Simulation summary

Task: estimate the r2SCAN+U result for a 2H-NiSrO3(11-20) slab (outermost layer O, subsurface SrNiO, from the bulk band edges).
Answer: E_vac − E_VBM 6.50 eV

Task: estimate the r2SCAN+U+rVV10 result for a Cr2XeF10(1 0 0) slab (P-1) (outermost layer F, subsurface XeF, from the bulk band edges).
Answer: E_vac − E_VBM 7.91 eV

Task: estimate the r2SCAN+rVV10 result for the (11-20) surface of trigonal Te (P3121) (ending in 2 Te over Te, from the bulk band edges).
Answer: E_vac − E_VBM 4.66 eV
Experiment gives Te (P3121) an ionisation energy of 4.9 eV (sum of gap and electron affinity).

Q: What does r2SCAN+rVV10 give for a BaGeSiS4(1 0 -1) slab (P21/m) (outermost layer S, subsurface Ba, from the bulk band edges)?
A: The E_vac − E_VBM is 5.02 eV.

Task: estimate the r2SCAN+U result for the (010) surface of Sr2CoRhO5 (Cmc21) (ending in half a plane of O over Co, from the bulk band edges).
Answer: E_vac − E_VBM 4.65 eV

Q: What does r2SCAN give for an IrInBa4O8(1 1 1) slab (Cmmm) (outermost layer O, subsurface 2 Ba, from the bulk band edges)?
A: The E_vac − E_VBM is 2.55 eV.

Task: estimate the r2SCAN+rVV10 result for a HgMg3Se4(1 1 0) slab (P-43m) (outermost layer Mg2Se2, subsurface MgHgSe2, from the bulk band edges).
Answer: E_vac − E_VBM 6.21 eV

Q: What does HSE06 give for the (111) surface of GeSi7 (P-43m) (ending in 4 Si over GeSi3, from the bulk band edges)?
A: The E_vac − E_VBM is 5.21 eV.

Q: What does HSE06 give for a ZrHfO4(0 0 1) slab (I41md) (outermost layer 2 O, subsurface HfZr, from the bulk band edges)?
A: The E_vac − E_VBM is 8.99 eV.

Task: estimate the r2SCAN result for a RhSrF6(0 1 -1) slab (P-1) (outermost layer F, subsurface F and F, from the bulk band edges).
Answer: E_vac − E_VBM 7.93 eV

Task: estimate the HSE06 result for a SnFeAg2Se4(1 1 0) slab (Pmn21) (outermost layer Sn, subsurface Se, from the bulk band edges).
Answer: E_vac − E_VBM 6.01 eV

Task: estimate the r2SCAN result for the (110) surface of YScGeO5 (C2/c) (ending in O over YGeO, from the bulk band edges).
Answer: E_vac − E_VBM 6.49 eV

Task: estimate the r2SCAN+rVV10 result for a N2H8PaF7(0 0 1) slab (P21/c) (outermost layer half a plane of H, subsurface H, from the bulk band edges).
Answer: E_vac − E_VBM 7.95 eV

Q: What does r2SCAN give for a W2YLiO8(0 1 0) slab (P2/c) (outermost layer 4 O, subsurface Y, from the bulk band edges)?
A: The E_vac − E_VBM is 7.82 eV.

Task: estimate the r2SCAN result for the (110) surface of Ag2CdSiSe2S2 (C2) (ending in half a plane of Cd over S, from the bulk band edges).
Answer: E_vac − E_VBM 5.55 eV

Task: estimate the HSE06 result for a Li4GeO4(1 1 1) slab (Cmcm) (outermost layer Li, subsurface O and 2 Li, from the bulk band edges).
Answer: E_vac − E_VBM 5.96 eV